Calculated properties

Calculations on U3Fe4Ge4 [Immm, #71] with DFT (r2SCAN) yield a modulus of the U atomic spin moment with SO coupling of 2.12 Bohr magnetons, a modulus of the Fe atomic spin moment with SO coupling of 2.65 Bohr magnetons and a total spin magnetic moment with spin-orbit coupling of 2.65 μB per formula unit.
With DFT (r2SCAN), we obtain for Ir2ZnGa2 [P4/mbm, #127] a reflectance at a wavelength of 450 nm of 48 %, a reflectance at a wavelength of 550 nm of 53 %, a reflectance at a wavelength of 633 nm of 55 % and a reflectance at a wavelength of 650 nm of 55 %.